Simulation summary

Sr₂NaKBr₆ in #146 | GGA-PBEsol | C33 22.64 GPa | C44 7.77 GPa | VRH Poisson's ratio 0.356 | vL (polycrystal) 2.826 km s⁻¹ | shear sound speed (polycrystalline) 1.337 km s⁻¹ | Debye temperature (elastic) 136.3 K
NiFe₂W in #119, (100) face, 7.2 Å thick layer | r²SCAN | WF 4.65 eV
Cu₃Ag₄ in #107, neutral copper monovacancy (V_Cu) (site 2 of 3), supercell size: 35 atoms | HSE03 | density of states within about 0.4 eV of the Fermi energy 0.244 states/eV per atom
Zn₆MgO₇ in #146, neutral zinc monovacancy (V_Zn) (site 1 of 2), supercell size: 28 atoms | r²SCAN | total spin magnetic moment of the cell 2 μB | largest single-site spin moment (m_max) 0.299 μB
WNi₂Fe in #123 | LDA | density of states within about 0.4 eV of the Fermi energy 0.764 states/eV per atom
Y2IrNi3Ga4 in P-4m2, neutral Ga vacancy (site 3 of 3), 30-atom cell | GGA-PBEsol | mean outward relaxation of the nearest neighbours around the defect -0.465 angstrom | maximum change in position of a host atom 0.906 angstrom
NiCoCa₂N₂ in #136, phosphorus on the nitrogen site (P_N), on 1 of 8 sublattice sites | r²SCAN (remark: doubtful) | density of states within about 0.4 eV of the Fermi energy 0.388 states/eV per atom | spin polarization near the Fermi level 27.87 % | total spin magnetic moment of the cell 3.994 μB | largest single-site spin moment (m_max) 1.574 μB
CoNaK₂N₆O₁₂ in #202, neutral sodium antisite on the potassium site (Na_K), supercell size: 44 atoms | sX-LDA | calculated maximum bandgap in the neighbourhood of the Fermi energy 4.602 eV | calculated HOMO-LUMO energy gap ΔEHL 4.602 eV
Hf3Pt2Se10 in C2/m | r2SCAN+D3(BJ) | lattice parameter a 13.94 angstrom | b-axis length 3.729 angstrom | c-axis lattice parameter 13.97 angstrom | conventional unit-cell parameter β 90.98 °
KB₂SbO₆ in #148 | HISS | calculated maximum bandgap in the neighbourhood of the Fermi energy 6.864 eV | calculated HOMO-LUMO energy gap ΔEHL 6.864 eV
Zn2PN3 in Cmc21, Se substituting for P, 1 in 6 | r²SCAN | substitution energy E_sub 6.19 eV
RuCs₂Cl₆ in #225, (110) face, 10.7 Å thick layer | r²SCAN | total magnetic moment per atom 0.22 Bohr magnetons per atom